Simulation summary

formula & symmetry & system & method & remark & surface energy γ [J/m2] \\
\hline
Pd$_{4}$Pt$_{3}$Hf & Immm & (010) face, 9.9 Å film & HSE06 & doubtful: it includes the strain energy of another functional's geometry & 1.89 \\
NiPt$_{2}$Fe$_{3}$ & P4/mmm & (110) face, 3.7 Å film & EAM (force field) & - & 2.44 \\
Pt$_{2}$B & P6$_{3}$/mmc & (10$\bar{1}$1) face, 9.8 Å film & optPBE-vdW & doubtful: it includes the strain energy of another functional's geometry & 1.18 \\
Zn$_{3}$Mo & Pm$\bar{3}$m & (111) face, 11.0 Å film & vdW-DF-cx & doubtful: it includes the strain energy of another functional's geometry & 2.16 \\